Simulation summary

- monoclinic ordered Sn0.25Si0.75S2 (C2), +5.4% shear strain between [010] and [001]: DFT (r2SCAN) (remark: doubtful) harmonic mean of the directional hole effective masses 0.960 m_e
- rhombohedral InSb3S6 (R3m): PBE+D3(BJ) harmonic mean of the directional hole effective masses 0.712 m_e
- monoclinic ordered Hf0.5Ti0.5O2 (Pc), -1.5% biaxial strain in the (010) plane, other dimensions held: DFT-PBEsol (remark: doubtful) harmonic mean of the directional hole effective masses 3.056 m_e
- trigonal GaAl2As3 (P3m1): DFT (LDA) harmonic mean of the directional hole effective masses 0.169 m_e
- orthorhombic CdInGaTe4 (P222): DFT-PBEsol harmonic mean of the directional hole effective masses 0.204 m_e, G_VRH 14.78 GPa, isotropic Young's modulus in the Voigt–Reuss–Hill (VRH) scheme 38.22 GPa, isotropic Poisson ratio (VRH) 0.293, isotropic aggregate VP 2.955 km s⁻¹
- monoclinic CdPTe3 (C2/m), +2.4% biaxial strain in the (001) plane: PBE+D3(BJ) harmonic mean of the directional hole effective masses 0.426 m_e, total energy per atom referenced to zero strain 7.485 meV atom⁻¹, average in-plane normal stress (+ tensile, − compressive) 1.682 GPa
- CdBr2, sheet: DFT (LDA) (remark: doubtful) harmonic mean of the directional hole effective masses 1.143 m_e
- orthorhombic Zn7S6Se (Imm2), -1.5% biaxial strain in the (001) plane, other dimensions held: DFT-PBEsol harmonic mean of the directional hole effective masses 0.397 m_e, total energy per atom referenced to zero strain 5.225 meV atom⁻¹, average in-plane normal stress (+ tensile, − compressive) -2.692 GPa